| formula | case | theory | remark | result |
|---|---|---|---|---|
| amorphous Al2O3 surface bearing 7.2 OH groups per nm² | reaction O-H* + Hf(NMe2)4 → O-Hf(NMe2)3* + HNMe2 (Hf(NMe2)4 = tetrakis(dimethylamido)hafnium) at a full inhibitor layer of acetylacetone (enol) (bound by Hacac + OH* → C5H7O2* + H2O; 3.6 per nm²), less one molecule per cell,, 1.11 nm² cell | ωB97M-V//r2SCAN+rVV10 | not checked against measurements; an unconfirmed saddle; one patch of a glass that a learned potential made; the slab has a lower form | apparent activation energy relative to the separated reactants 0.22 eV; barrier height measured from the adsorbed state 1.19 eV |
| amorphous SiO2 surface bearing 4.1 OH groups per nm² | reaction O-H* + Mo(NMe2)4 → O-Mo(NMe2)3* + HNMe2 (Mo(NMe2)4 = tetrakis(dimethylamido)molybdenum) at a full inhibitor layer of (dimethylamino)trimethylsilane (bound by SiMe3(NMe2) + H* → SiC3H9* + C2H7N; 2.8 per nm²), 1.45 nm² cell | ωB97M-V//r2SCAN+rVV10 | not checked against measurements; from a constrained structure, not a true saddle; one patch of a glass that a learned potential made; the slab has a lower form | apparent activation energy relative to the separated reactants 1.69 eV; barrier height measured from the adsorbed state 2.31 eV |
| β-Si3N4(0001) with 6.0 OH/nm² and 6.0 NH/nm² | reaction Ru(tmm)(CO)3 → Ru(tmm)(CO)2* + CO (Ru(tmm)(CO)3 = tricarbonyl(trimethylenemethane)ruthenium) at a full inhibitor layer of (dimethylamino)trimethylsilane (bound by SiMe3(NMe2) + H* → SiC3H9* + C2H7N; 2.0 per nm²), less one molecule per cell,, 1.50 nm² cell | rev-vdW-DF2//r2SCAN+rVV10 | not checked against measurements; an unconfirmed saddle; the slab has a lower form | apparent activation energy relative to the separated reactants 1.08 eV; barrier height measured from the adsorbed state 1.65 eV; ΔE_TS = E_TS(with inhibitor) − E_TS(without inhibitor), best site on each surface -0.15 eV |
| bare TiN(100) | reaction [C5HF6O2]* + Ru(EtCp)2 → EtCp* + [C5HF6O2]Ru(EtCp)* (Ru(EtCp)2 = bis(ethylcyclopentadienyl)ruthenium) at a full inhibitor layer of hexafluoroacetylacetone (enol) (bound by Hhfac → C5HO2F6* + ½ H2; 2.8 per nm²), 1.78 nm² cell | optB88-vdW//r2SCAN+rVV10 | not checked against measurements; from a constrained structure, not a true saddle; its electronic state is in doubt | apparent activation energy relative to the separated reactants 7.86 eV; barrier height measured from the adsorbed state 8.70 eV |
| amorphous HfO2 surface bearing 6.7 OH groups per nm² | reaction O-[C3H9Si]* + Hf(NEtMe)4 → O-Hf(NEtMe)3* + [C3H9Si]NEtMe (Hf(NEtMe)4 = tetrakis(ethylmethylamido)hafnium) at a full inhibitor layer of (dimethylamino)trimethylsilane (bound by SiMe3(NMe2) + H* → SiC3H9* + C2H7N; 2.5 per nm²), 1.19 nm² cell | ωB97M-V//r2SCAN+rVV10 | not checked against measurements; one patch of a glass that a learned potential made | apparent activation energy relative to the separated reactants 1.98 eV; barrier height measured from the adsorbed state 3.11 eV; reaction energy from the separated reactants to the adsorbed products -0.22 eV; reaction energy to the fully separated products, referenced to the separated reactants -0.71 eV |
| clean (110) surface of tungsten | reaction Hf(NMe2)4 → C8H23HfN4* + H* (by C-H scission; Hf(NMe2)4 = tetrakis(dimethylamido)hafnium) at a full inhibitor layer of 1,3-dimethylimidazol-2-ylidene (bound by IMe → C5H7N2* + ½ H2; 3.4 per nm²), less one molecule per cell,, 1.48 nm² cell | rev-vdW-DF2//r2SCAN+rVV10 | not checked against measurements | apparent activation energy relative to the separated reactants -0.13 eV; barrier height measured from the adsorbed state 0.73 eV; ΔE_TS = E_TS(with inhibitor) − E_TS(without inhibitor), best site on each surface 2.91 eV; reaction energy from the separated reactants to the adsorbed products -1.01 eV |
| clean (0001) surface of ruthenium | reaction Ru(tmm)(CO)3 → C7H5O3Ru* + H* (by C-H scission; Ru(tmm)(CO)3 = tricarbonyl(trimethylenemethane)ruthenium) at a full inhibitor layer of CF3COOH (bound by CF3COOH → C2O2F3* + ½ H2; 6.3 per nm²), 1.57 nm² cell | optB88-vdW//r2SCAN+rVV10 | not checked against measurements; a surface atom is drawn up, over an unknown barrier; from a constrained structure, not a true saddle; the inhibitors move aside, over an unknown barrier | apparent activation energy relative to the separated reactants 6.48 eV; barrier height measured from the adsorbed state 6.92 eV; ΔE_TS = E_TS(with inhibitor) − E_TS(without inhibitor), best site on each surface 9.20 eV |
| amorphous SiO2 containing one OH for every six silicon atoms (simulated as Si36O75H6) | reaction Si-O + HCl → Si-Cl + H-O of one molecule with one Si-O bond, mean over 3 typical bonds | r2SCAN on r2SCAN+rVV10 geometries | barely checked against measurements; the glass is a bond-switching model; probably about 0.2 eV too low, to judge by coupled cluster on molecules; at some sites the attacked bond doesn't fully break; at some sites it includes a lasting rearrangement of the glass | barrier height ΔE‡ relative to the infinitely separated molecule and glass 1.91 eV |
| a-SiCN:H with 39 at.% H (modeled as Si36N22C28H54) | reaction Si-CH3 + H2S → Si-SH + CH4 of one molecule with one Si-CH3 bond, mean over 3 typical bonds | r2SCAN on r2SCAN+rVV10 geometries | barely checked against measurements; the glass is a bond-switching model; probably about 0.2 eV too low, to judge by coupled cluster on molecules | barrier height ΔE‡ relative to the infinitely separated molecule and glass 2.35 eV; activation barrier ΔE‡ referenced to the molecule's most stable precursor state at the bond 2.38 eV |
| bare Cu(111) | reaction Ru(EtCp)2 → C14H17Ru* + H* (by C-H scission; Ru(EtCp)2 = bis(ethylcyclopentadienyl)ruthenium) at a full inhibitor layer of 2,2,6,6-tetramethyl-3,5-heptanedione (enol) (bound by Hthd → C11H19O2* + ½ H2; 1.3 per nm²), 1.48 nm² cell | optB88-vdW//r2SCAN+rVV10 | not checked against measurements; the inhibitors move aside, over an unknown barrier | apparent activation energy relative to the separated reactants 0.73 eV; barrier height measured from the adsorbed state 1.77 eV; ΔE_TS = E_TS(with inhibitor) − E_TS(without inhibitor), best site on each surface 0.56 eV; reaction energy from the separated reactants to the adsorbed products 0.01 eV |
| Cu2O(100) slab with 5.6 bridge-bonded OH per nm² (native Cu oxide model) | reaction O-H* + HfCl4 → O-HfCl3* + HCl at a full inhibitor layer of ethanol (bound by EtOH + OH* → C2H5O* + H2O; 5.6 per nm²), less one molecule per cell,, 1.43 nm² cell | HSE06-D3(BJ)//r2SCAN+rVV10 | not checked against measurements | apparent activation energy relative to the separated reactants -0.21 eV; barrier height measured from the adsorbed state 0.89 eV; ΔE_TS = E_TS(with inhibitor) − E_TS(without inhibitor), best site on each surface 0.72 eV; reaction energy from the separated reactants to the adsorbed products -0.60 eV; reaction energy to the fully separated products, referenced to the separated reactants -0.37 eV |
| hydroxylated ZrO2(-111) in the monoclinic phase, with 4.5 bridging OH/nm² | reaction Ru(tmm)(CO)3 → Ru(tmm)(CO)2* + CO (Ru(tmm)(CO)3 = tricarbonyl(trimethylenemethane)ruthenium) at a full inhibitor layer of acetylacetone (enol) (bound by Hacac + OH* → C5H7O2* + H2O; 3.0 per nm²), less one molecule per cell,, 1.33 nm² cell | optB88-vdW//r2SCAN+rVV10 | not checked against measurements; a spectator ligand has slipped on or left its metal; the reference layer relaxed to a lower form | apparent activation energy relative to the separated reactants 1.11 eV; barrier height measured from the adsorbed state 1.87 eV; ΔE_TS = E_TS(with inhibitor) − E_TS(without inhibitor), best site on each surface 0.47 eV; reaction energy from the separated reactants to the adsorbed products 0.80 eV; reaction energy to the fully separated products, referenced to the separated reactants 1.03 eV |
| amorphous TiO2 surface bearing 4.1 OH groups per nm² | reaction O-H* + Ru(EtCp)2 → O-Ru(EtCp)* + EtCpH (Ru(EtCp)2 = bis(ethylcyclopentadienyl)ruthenium) at a full inhibitor layer of 3-hexyne (bound by hexyne + H* → C6H11*; 2.7 per nm²), 1.46 nm² cell | r2SCAN+rVV10 | not checked against measurements; an unconfirmed saddle; one patch of a glass that a learned potential made | apparent activation energy relative to the separated reactants 2.66 eV; barrier height measured from the adsorbed state 3.34 eV; ΔE_TS = E_TS(with inhibitor) − E_TS(without inhibitor), best site on each surface 2.25 eV |